Simulation summary

At the mBEEF level, intermetallic Y3NiIn3Sn2 [P-62m, no. 189] (remark: doubtful: it includes the strain energy of another functional's geometry) shows a formation enthalpy of -0.67 eV/atom.
According to SOGGA, a (1 0 0) slab of HfNiGe2 (hafnium nickel germanide) [P4/nmm, no. 129] (slab thickness = 9.5 Å) has a workfunction of 4.33 eV.
At the MACE-MPA-0 (machine-learned potential) level, Ni2As (nickel arsenide) [Fm-3m, no. 225] shows an isotropic shear modulus μ (Hill approximation) of 34.99 GPa, a Hill Young's modulus EH of 97.53 GPa, a stiffness matrix element C11 of 175.8 GPa, a stiffness matrix element C12 of 141.7 GPa, a stiffness matrix element C44 of 56.28 GPa and a Poisson's ratio (Voigt–Reuss–Hill average) of 0.394.
According to DFT-r2SCAN, Y6AsSb5(0 1 0) [C2/m, no. 12] (slab thickness = 6.4 Å) has a ⟨dNN⟩ of 2.971 Å, a geometric slab thickness excluding atomic radii of 4.652 Å and a shortest interatomic contact of 2.847 Å.
At the DFT (LDA) level, a (0 1 0) slab of Sc2Se3 (scandium selenide) [P21/m, no. 11] (slab thickness = 3.8 Å) shows an E_vac − E_VBM of 6.33 eV.
At the DFT (LDA) level, Ba4SbBr5(1 1 0) [C2/m, no. 12] (slab thickness = 9.5 Å) shows a calculated band gap of 1.42 eV.
At the SevenNet-0 (machine-learned potential) level, Ti2Sr2AsSbOF2(1 0 0) [I4mm, no. 107] (slab thickness = 8.1 Å) shows a surface energy γ of 0.69 J/m^2.
According to DFT-PBEsol, a Ni_{As}⁰ center in Rb2NiAs2 (rubidium nickel arsenide) [Cmcm, no. 63] (30-site supercell) has a net spin magnetic moment per cell of 1 μ_B and a maximum spin magnetic moment on a single atom of 0.254 μ_B.
At the DFT-PBEsol level, a Ga_{Sn} center (next to 4 Si) in ordered Si0.5Sn0.5 [Cm, no. 8] (doped with 12.5% gallium) shows a density of states N(E) averaged over approximately EF ± 0.4 eV of 0.155 states/eV per atom.
According to DFT-HSE06, AlB2-type HfB2(10-11) [P6/mmm, no. 191] (slab thickness = 14.9 Å) has a calculated band gap of 0.00 eV. When bulk HfB2 (P6/mmm) is measured, the band gap is 0 eV (a metal, no gap).
At the DFT-HSE06 level, a (110) thin film of Zr4N (zirconium nitride) (roughly 11 Å in thickness, outermost Zr sites occupied by Sn) shows a density of states N(E) averaged over approximately EF ± 0.2 eV of 0.268 states/eV per atom.
At the HSEsol level, a Cu_{i}⁰ center in intermetallic SrMgCu10 [Pmmm, no. 47] (24-site supercell) shows a density of states N(E) averaged over approximately EF ± 0.4 eV of 0.270 states/eV per atom.